{"compound": "In-Ga-Zn oxide (amorphous, 5:1:6 metal atomic ratio)", "system": "In atom (bonded to 5 O; to 6 O without the defect; 2.62 Å from the defect) at interstitial H (charge -1; as a hydroxyl; nearest metals In at 2.6 Å, In at 2.6 Å, In at 2.6 Å, Ga at 2.7 Å and Zn at 2.9 Å)", "method": "LAK on r2SCAN geometries", "remark": "such values missed their lab check, which had only other elements; a learned potential made the glass; it may ionize in a larger cell; metals trap two of the electrons, and in HSE06 such forms are almost never as stable as charge +1; includes a lasting rearrangement of the glass", "¹¹⁵In quadrupole coupling C_Q (eQV_zz/h) [MHz]": -212}
{"compound": "HfN/Al0.75Y0.25N/HfN stack in short circuit ((0001)-oriented wurtzite film, N-terminated (111) electrodes)", "system": "single-domain ordered alloy film of 8 cation planes, less abundant cation in zigzag chains, atomically sharp contacts to rock-salt HfN strained to the film, first plane at the interface P points away from", "method": "r2SCAN+rVV10", "remark": "not checked against measurements; an electrode reconstructed", "cation ⟨q_Bader⟩ in cation layer 1 [e]": 2.30, "cation ⟨q_Bader⟩ in cation layer 2 [e]": 2.28, "cation ⟨q_Bader⟩ in cation layer 3 [e]": 2.28, "cation ⟨q_Bader⟩ in cation layer 4 [e]": 2.28, "cation ⟨q_Bader⟩ in cation layer 5 [e]": 2.28, "cation ⟨q_Bader⟩ in cation layer 6 [e]": 2.28}
{"compound": "Br transfer to the surface (TaBr5* → TaBr4* + Br*) on the Si-terminated TaSi2(10-12) slab with a preadsorbed Cl layer of 7.9 atoms nm⁻²", "system": "1.53 nm² surface supercell", "method": "harmonic transition-state theory on RPBE//rev-vdW-DF2", "remark": "the surface itself rearranges; the layer rearranges into a lower form than its reference; counts from the reactant's rearranged layer; the top may be too high, as its layer is in a higher form than the reactant's; may include a further rebuilding of the surface; may be too fast, as any rise to the separated fragments isn't counted; the reactant is unbound in this method, so this means little", "log10 k_fwd (s⁻¹) at 200 °C": -1.1, "log10 k_fwd (s⁻¹) at 300 °C": 1.3, "log10 k_fwd (s⁻¹) at 400 °C": 3.0}
{"compound": "unsupported 8-cation-layer (110) slab cleaved from ferroelectric o-HfO2 (Pca21)", "system": "polar c axis, 1 O adsorbed as peroxide per 36 Å² cell on each surface", "method": "r2SCAN+rVV10", "remark": "not checked against measurements", "percentage change from bulk in the separation of cation layers 1 and 2 (labelled from the surface inwards, mean of upper and lower faces) [%]": -8.6, "percentage change from bulk in the separation of cation layers 2 and 3 (labelled from the surface inwards, mean of upper and lower faces) [%]": 3.2, "percentage change from bulk in the separation of cation layers 3 and 4 (labelled from the surface inwards, mean of upper and lower faces) [%]": -1.4, "percentage change from bulk in the separation of cation layers 4 and 5 (labelled from the surface inwards, mean of upper and lower faces) [%]": 0.6}
{"compound": "wurtzite GaN", "space_group": "P63mc", "system": "Fe on Ga's site next to a vacancy of N, in its lowest form at each charge", "method": "DFT-HSE06", "remark": "not checked against measurements", "trace of the relaxation volume tensor for q = -1, E_F at the VBM [Å3]": -4.6, "relaxation volume in charge state -1 with the Fermi level at the conduction band minimum [Å3]": -10.7, "biaxial strain coefficient of the formation energy ((001) plane, tensile strain positive) in charge state -1, Fermi energy at the valence-band maximum [meV/%]": -5, "strain derivative of the defect formation energy under uniaxial tension along [100], charge state -1, Fermi level at the VBM [meV/%]": -2}
{"compound": "clean 4H-SiC(11-20) surface", "system": "surface Si atom (bonded to 3 C, and to Cl of the adsorbate; 0.1 Å below the adsorbate-free surface's top heavy atom) beside reacted SiMe3Cl (split into C2H6ClSi (on C and Si) and CH3 (on Si)), coverage 0.93 × 10¹⁴ cm⁻²", "method": "HSE06 ΔSCF on r2SCAN+rVV10 geometries", "remark": "its lab check passed, but had no case like this; other products may be lower", "E_B(Si 2p3/2) (adsorbate-free surface E_vac = 0, calibrated to one experimental line) [eV]": 105.93, "Si 2p3/2 BE shift from the substrate signal [eV]": 0.37}
{"compound": "rutile germanium(IV) oxide", "space_group": "No. 136", "system": "Sb dopant on a Ge site adjacent to a Ge-site vacancy (SbGe–VGe), charge -2, spin 1/2, about C1 symmetry, nucleus: O with 2 Ge at 1.77 to 1.78 Å, 2.94 Å from the atom with the most spin", "method": "r2SCAN on HSE06 geometries", "atomic spin population (Voronoi partitioning) [electrons]": 0.030}
{"compound": "complex of one nitrogen vacancy and 2 hydrogen atoms near the interface of Si3N4 on the polar surfaces of GaN", "system": "interface 1, GaN (0001) (Ga face)/amorphous Si3N4, d = 1.5 Å into the Si3N4", "method": "DFT-HSE06", "remark": "one site in one model; its rebonding leaves an atom further out short of a bond", "total spin magnetisation in charge state 0 [μB]": 1, "largest Hirshfeld atomic magnetic moment, on Si, in charge state 0 [μB]": 0.50}
{"compound": "aluminium nitride (AlN)", "system": "Be dopant on an Al site adjacent to a Ge dopant on an Al site (BeAl–GeAl), charge -1, spin 1/2, about Cs symmetry, nucleus: N with 1 Be at 1.79 Å, 2 Al at 1.89 Å and 1 Ge at 1.95 Å, 1.95 Å from the atom with the most spin", "method": "r2SCAN on HSE06 geometries", "remark": "this charge is never the stable one; in a test radical the isotropic part was over 25% off the all-electron value", "a_iso(¹⁴N) [MHz]": 60.6, "¹⁴N dipolar HFCC A_dip (A∥ = A_iso + 2A_dip) [MHz]": 6.82}
{"compound": "bare Rh(111) slab", "system": "surface Rh atom (bonded to 9 Rh, and to Ga of the adsorbate; level with the adsorbate-free surface's top heavy atom; one of 2 alike) beside reacted GaCl3 (split into ClGa (on Rh) and 2 × Cl (on Rh)), coverage 1.01 × 10¹⁴ cm⁻²", "method": "RPBE ΔSCF on r2SCAN+rVV10 geometries", "remark": "its lab check passed, but had no case like this; other products may be lower", "BE(Rh 3d5/2) relative to the Fermi edge with single-line experimental calibration [eV]": 306.78, "Rh 3d5/2 BE shift from the substrate signal [eV]": -0.44}
{"compound": "the reaction TaI2* → TaI* + I* on Al-terminated Al3Ta(110) precovered with 9.3 C per nm²", "system": "1.4 nm² cell", "method": "rev-vdW-DF2", "remark": "this method missed its lab check on clean surfaces' barriers; the surface itself rearranges; the layer rearranges into a lower form than its reference; a pose with a barely broken bond is lower; an adsorbed state may be short-lived; the layer has a lower arrangement that the search missed; counts from the reactant's rearranged layer; the top may be too high, as its layer is in a higher form than the reactant's; the search may have missed a lower arrangement of the layer; may include a further rebuilding of the surface", "barrier height from the adsorbed reactant to the transition state [eV]": 0.62}
{"compound": "α-cristobalite SiO2(101) with a single-silanol density of 4.9 nm⁻²", "system": "band of the O-H stretch of hydrogen-bonded OH bonded to Si (the lower in wavenumber of 2 such; one mode per cell) at the reacting site after the step O-H* + SiMe3(NC4H8) → O-SiMe2(NC4H8)* + CH4, 1.6 nm² supercell", "method": "r2SCAN+rVV10", "remark": "the product may have lower forms", "mean bond length ⟨r⟩ of the stretching bonds [Å]": 1.039, "Cartesian harmonic force constant k coupling the two atoms along their bond [eV/Å²]": 20.9, "H···N hydrogen-bond length [Å]": 1.58}